DFT results

IrMn (P4/mmm), +3.6% shear strain between [110] and [001] by PBEsol+DMFT -> largest screened d-shell local moment in the paramagnetic phase 1.783 μB, max. instantaneous d moment 2.637 μB, quasi-particle mass in units of the bare band mass 3.503